{"compound": "N2 adsorbed on the (0001) surface of ruthenium precovered with 1.3 hfac per nm²", "system": "1.59 nm² cell, hfac: hexafluoroacetylacetonate", "method": "rev-vdW-DF2", "net atoms-in-molecules (AIM) charge of the adsorbate [e]": -0.20, "work function change upon adsorption, ΔΦ [eV]": -0.01, "wavenumber of the stiffest harmonic adsorbate mode [cm^-1]": 2141}
{"compound": "gaseous Cu(hfac)2", "system": "name: bis(hexafluoroacetylacetonato)copper", "method": "G0W0@ωB97X-D3(BJ)//ωB97X-D3(BJ)", "remark": "not checked against measurements", "electron binding energy of occupied level 43, numbered downward from the highest with degenerate levels taken together [eV]": 19.6, "electron binding energy of occupied level 44, numbered downward from the highest with degenerate levels taken together [eV]": 20.7, "electron binding energy of occupied level 45, numbered downward from the highest with degenerate levels taken together [eV]": 21.4, "electron binding energy of occupied level 46, numbered downward from the highest with degenerate levels taken together [eV]": 22.4, "electron binding energy of occupied level 47, numbered downward from the highest with degenerate levels taken together [eV]": 24.1, "electron binding energy of occupied level 48, numbered downward from the highest with degenerate levels taken together [eV]": 25.0}
{"compound": "wurtzite zinc oxide", "space_group": "P63mc", "system": "lead atom occupying a zinc lattice site, spin magnetic moments of 0 and 1 μB in charge states +2 and +1, respectively", "method": "HSE", "remark": "such barriers missed their lab check, and real ones can be far lower", "Marcus barrier for conduction-band electron capture by the +2 charge state [eV]": 0.10, "height of the crossing point above the initial-state minimum in the configuration coordinate diagram, hole capture at q = +1 [eV]": 0.01, "non-radiative hole-capture barrier by Marcus theory, starting from charge state +1 [eV]": 0.02}
{"compound": "H-passivated diamond(110)", "system": "neutral S atom on C's site, surface supercell of 1.07 nm²", "method": "r²SCAN+rVV10", "remark": "a carrier lies partly on the slab's underside; includes a rearrangement of the surface; the reference's carrier lies at the surface, so it depends on that one's depth", "mean host–S bond length for substitutional S in the top atomic layer, minus that site's H [Å]": 1.79}